With optB88-vdW//rev-vdW-DF2, we obtain for CH2 on Al/Ru-terminated RuAl(110) (remark: the same calculation in rev-vdW-DF2 missed its lab check) an E_form using CH4 gas and H2 gas as references of 0.69 eV. Calculations on H_i in the interface region of HfO2 on In-terminated InAs(001) (1.3 Å into the InAs from interface 1, the upper cation-terminated (001) face of InAs against HfO2, bonded to 1 O at charge +1, bonded to 1 O at charge -1, Fermi level at the VBM of InAs, against H2 molecules) with HISS (remark: one site in one model; the H stays a proton, with its electrons on the stack's own atoms; its depth differs with its charge; not checked against measurements) yield a formation energy, charge state -1 of 0.92 eV. With rev-vdW-DF2, we obtain for Rh(cyclo[CH2CHCHCHCHCH])(MeCp) adsorbed on Rh(100) (remark: this method missed its lab check; a bond is so stretched that an adsorbate may be little more than its pieces) an energy of formation from Rh(s), CH4(g) and H2(g) of 8.81 eV. With HISS, we obtain for interstitial H near the interface of amorphous La2O3 on amorphous HfO2 (6.3 Å into the amorphous La2O3 from interface 2, bonded to 1 O at charge +1, bonded to 4 La at charge -1, Fermi level at the VBM of amorphous La2O3, against H2 molecules) (remark: one site in one model; its depth differs with its charge; not checked against measurements) a formation energy, charge state -1 of 3.48 eV. Calculations on C substituting for Si close to the interface between Al2O3 and 4H-SiC(0001) (1.0 Å into the 4H-SiC from interface 1, the Si face, (0001), of 4H-SiC against Al2O3, at a site bonded to 3 C + 1 O, Fermi level at the VBM of 4H-SiC, against graphite and Si) with HSE06 (remark: one site in one model; includes a wider rearrangement of the stack; not converged with the cell's size; an unsure charge correction; not checked against measurements) yield a formation energy, charge state -2 of 9.30 eV. With r2SCAN, we obtain for La replacing Si near the interface of an amorphous La2O3 layer on amorphous SiO2 (3.0 Å into the amorphous SiO2 from interface 1, at a site bonded to 4 O, Fermi level at the VBM of amorphous La2O3, against double hcp La and Si) (remark: one site in one model; includes a wider rearrangement of the stack; not converged with the cell's size; not checked against measurements) a formation energy, charge state -1 of 0.38 eV. Calculations on a near-interface Si vacancy, SiO2 on relaxed (001) Si0.5Ge0.5 (1.8 Å into the Si0.5Ge0.5 from interface 2, at a site bonded to 1 Ge + 1 O + 2 Si, Fermi level at the VBM of Si0.5Ge0.5, against Si) with r2SCAN (remark: one site in one model; not converged with the cell's size; not checked against measurements) yield a formation energy, charge state 0 of 2.63 eV and a formation energy, charge state -1 of 2.64 eV. Calculations on CHOH adsorbed on Ir(111) precovered with 1.2 (EtCp) per nm² (1.61 nm² cell) with r²SCAN+rVV10//rev-vdW-DF2 (remark: the same calculation in rev-vdW-DF2 missed its lab check on clean surfaces) yield an E_f [CH4(g)/H2O(g)/H2(g) reference] of 1.11 eV. Calculations on interstitial Zn atom in the vicinity of the a-HfO2/a-In3GaZn2O8 interface (2.9 Å into the amorphous HfO2 from interface 2, bonded to 5 O at charge +2, Fermi level at the VBM of amorphous In3GaZn2O8, against hcp Zn) with r2SCAN (remark: one site in one model; not checked against measurements) yield a formation energy, charge state +2 of -3.64 eV. Calculations on Cu(hfac) adsorbed on Al/Cu-terminated θ-CuAl2(101) (hfac: hexafluoroacetylacetonate) with RPBE//rev-vdW-DF2 (remark: the same calculation in rev-vdW-DF2 missed its lab check) yield a reaction energy of formation from solid copper and the gases H2O, CH4, HF and H2 of 10.62 eV. Calculations on SiHCl2 adsorbed on the Co/Si-terminated (100) surface of CoSi at an acetylacetonate precoverage of 2.6 nm⁻² (1.56 nm² cell, acac: acetylacetonate) with optB88-vdW//rev-vdW-DF2 (remark: the same calculation in rev-vdW-DF2 missed its lab check on clean surfaces) yield an E_f [HCl(g)/SiH4(g)/H2(g) reference] of -2.91 eV. With HSE06 (relaxed in HSE06), we obtain for an interstitial N2 molecule in a-InZnO with In:Zn = 1:5 (adjacent to a void, where the charge 0 state is an N2 molecule with no metal bound to either N, Fermi energy at the conduction band edge, relative to gaseous N2) (remark: a learned potential made the glass; not checked against measurements; without dispersion; one site in one model; includes a lasting rearrangement of the glass) a formation energy of the defect in the 0 charge state of 1.92 eV. Calculations on a Ga vacancy near the interface of SiO2 on polar Al0.25Ga0.75N (3.2 Å into the Al0.25Ga0.75N from interface 1, the metal face, (0001), of Al0.25Ga0.75N against SiO2, at a site bonded to 4 N, Fermi level at the VBM of Al0.25Ga0.75N, against α-Ga) with r2SCAN (remark: one site in one model; not checked against measurements) yield a formation energy, charge state 0 of 7.34 eV, a formation energy, charge state -1 of 8.43 eV and a formation energy, charge state -2 of 10.05 eV. Calculations on Ga on Al's site near the interface of Al2O3 on Al0.25Ga0.75N(0001) (3.1 Å into the amorphous Al2O3 from interface 2, the N face, (000-1), of Al0.25Ga0.75N against Al2O3, at a site bonded to 4 O, Fermi level at the VBM of Al0.25Ga0.75N, against α-Ga and fcc Al) with HSE06 (remark: one site in one model; a hybrid's energy for a metal is a doubtful reference; not checked against measurements) yield a formation energy, charge state 0 of 3.15 eV. With HSE06 (relaxed in HSE06), we obtain for a substitutional fluorine impurity (F_O) in amorphous In-Ga-Zn-O of composition In:Ga:Zn = 10:1:1 (in place of an O atom that was bonded to Ga at 1.86 and 1.87 Å and Zn at 1.97 Å, Fermi level at the bottom of the conduction band, with 1/2 F2 and 1/2 O2 as references) (remark: a learned potential made the glass; not checked against measurements; one site in one model; includes a lasting rearrangement of the glass) a formation energy of the defect in the +1 charge state of -1.73 eV. With HSE06, we obtain for interstitial H near the interface of pseudomorphic Al0.5Ga0.5N on GaN(0001) (6.3 Å into the Al0.5Ga0.5N from interface 1, the Ga face, (0001), of GaN against Al0.5Ga0.5N, bonded to 1 Ga + 1 N at charge +1, bonded to 2 Al + 1 Ga at charge -1, Fermi level at the VBM of GaN, against H2 molecules) (remark: one site in one model; not checked against measurements) a formation energy, charge state +1 of -0.71 eV.